Calculated properties

DD-RSH-CAM gives Y on Al's site in zinc-blende AlP (F-43m) a shortest Y–P bond length, q = +2 of 2.71 angstrom, an off-centre displacement of the Y atom at charge +2 of 0.91 angstrom, a shortest Y–P bond length, q = +1 of 2.63 angstrom, an off-centre displacement of the Y atom at charge +1 of 0.57 angstrom, a shortest Y–P bond length, q = 0 of 2.59 angstrom and an off-centre displacement of the Y atom at charge 0 of 0.15 angstrom.